[DFT-HSE06] NiAu2CuSn2 (space group Immm): density of states within about 0.2 eV of the Fermi level = 0.319 states/eV per atom
[MS0] (11-20)-oriented IrRh2Pt surface (space group R-3m), 4.1 Å film: density of states within about 0.2 eV of the Fermi level = 2.132 states/eV per atom
[DFT-HSE06] TaW3Mo4 (space group Immm), (010) surface, 6.7 Å film: density of states within about 0.2 eV of the Fermi level = 0.719 states/eV per atom
[DFT-r2SCAN] Fe5Al4Si (space group P4/mmm) (remark: doubtful: it relaxed to a cell whose proportions differ from the given one's by over 8%): density of states within about 0.2 eV of the Fermi level = 0.560 states/eV per atom, spin polarisation near the Fermi level = -17.99 %, shear modulus (Hill average) = 97.51 GPa, Young's modulus (Hill average) = 221.6 GPa, elastic constant C11 = 250.7 GPa, elastic constant C12 = 50.12 GPa
[DFT (LDA)] TiAu2Al (space group P4/mmm), (110) surface, 8.6 Å film (remark: doubtful): density of states within about 0.2 eV of the Fermi level = 0.802 states/eV per atom, spin polarisation near the Fermi level = 11.20 %
[DFT-PBEsol] Hf2ZrC3 (space group I4/mmm), (110) surface, 4.6 Å film: density of states within about 0.2 eV of the Fermi level = 0.143 states/eV per atom
[r2SCAN+SOC] ZrAu2Ga (space group Fm-3m) (remark: doubtful): density of states within about 0.2 eV of the Fermi level = 0.347 states/eV per atom, mean Fermi velocity = 7.339 10⁵ m/s
[vdW-DF-cx] (100)-oriented Ca2MgNi2 surface (space group Immm), 12.4 Å film: density of states within about 0.2 eV of the Fermi level = 0.514 states/eV per atom
[DFT-PBEsol] (101)-oriented MgNb2Rh3 surface (space group P4/mmm), 11.2 Å film: density of states within about 0.2 eV of the Fermi level = 0.759 states/eV per atom
[DFT-HSE06] InSnBi, (100) film, about 9 Å thick (remark: doubtful): density of states within about 0.2 eV of the Fermi level = 0.423 states/eV per atom
[DFT-r2SCAN] (0001)-oriented V4Mo surface (space group R-3m), 13.0 Å film: density of states within about 0.2 eV of the Fermi level = 1.500 states/eV per atom
[DFT-PBEsol] HfAgZn, (100) film, about 8 Å thick (on the ordered crystal's own axes), with Cu for the outermost Ag: density of states within about 0.2 eV of the Fermi level = 0.896 states/eV per atom
[HSEsol] CrPd3Au (space group C2/c) (remark: not the ground state): density of states within about 0.2 eV of the Fermi level = 0.324 states/eV per atom, spin polarisation near the Fermi level = 12.34 %, largest spin moment on one atom = 3.697 μB
[DFT-HSE06] (100)-oriented Hf4Fe surface (space group I4/m), 11.5 Å film: density of states within about 0.2 eV of the Fermi level = 0.690 states/eV per atom, spin polarisation near the Fermi level = 3.30 %, largest spin moment on one atom = 1.898 μB
[DFT-r2SCAN] (010)-oriented CaMg5Sn6 surface (space group C2/m), 14.3 Å film: density of states within about 0.2 eV of the Fermi level = 0.410 states/eV per atom
[DFT-r2SCAN] (111)-oriented L12-ordered CoPt3 surface, 8.8 Å film (remark: doubtful): density of states within about 0.2 eV of the Fermi level = 0.942 states/eV per atom, spin polarisation near the Fermi level = -22.74 %
[DFT-r2SCAN] UCoAs2 (space group P4/nmm): density of states within about 0.2 eV of the Fermi level = 0.864 states/eV per atom, spin polarisation near the Fermi level = 62.69 %, largest spin moment on one atom = 1.642 μB
[HSE12s] Ti2ZnAl3 (space group Cmmm), (100) surface, 7.7 Å film: density of states within about 0.2 eV of the Fermi level = 0.370 states/eV per atom
[r2SCAN+SOC] YAu4 (space group C2/m): density of states within about 0.2 eV of the Fermi level = 0.270 states/eV per atom
[DFT-PBEsol] Sc5Zn4Al (space group P4/mmm), (110) surface, 9.3 Å film: density of states within about 0.2 eV of the Fermi level = 1.192 states/eV per atom
[DFT-r2SCAN] (010)-oriented HfTiV2O8 surface (space group Cmmm), 9.9 Å film: density of states within about 0.2 eV of the Fermi level = 0.221 states/eV per atom, spin polarisation near the Fermi level = 100 %, largest spin moment on one atom = 1.113 μB
[r2SCAN+rVV10] (100)-oriented Mg2Rh2Al surface (space group P4/mbm), 12.6 Å film: density of states within about 0.2 eV of the Fermi level = 0.392 states/eV per atom
[DFT-PBEsol] Bi2AsTe (space group R-3m), (10-10) surface, 6.5 Å film (remark: doubtful): density of states within about 0.2 eV of the Fermi level = 0.439 states/eV per atom
[DFT-r2SCAN] (100)-oriented Sc2Mn2Ga2C surface (space group C2/m), 8.7 Å film: density of states within about 0.2 eV of the Fermi level = 0.540 states/eV per atom, spin polarisation near the Fermi level = 9.41 %, largest spin moment on one atom = 3.655 μB